DFT results

SiC (11-20) in P3m1, #156, 9.3 Å film
functional: DFT (PBE)
work function: 4.77 eV
observed: SiC (phase not stated): work function 3.5 eV (apparent (Richardson) work function, thermionic emission)

KBiS2 in R-3m, (11-20) surface, 10.2 Å film
functional: DFT (PBEsol)
electron affinity: 3.21 eV

Y2ScGaN4 in R-3m
functional: MACE-MPA-0 (machine-learned potential)
shear modulus (Hill average): 87.00 GPa
Young's modulus (Hill average): 223.8 GPa
elastic constant C11: 309.3 GPa
elastic constant C12: 120.7 GPa
elastic constant C13: 89.35 GPa
elastic constant C33: 354.5 GPa

GaAl4AsSb4 in P1, #1
functional: HSE06@PBE
theoretical band gap: 1.39 eV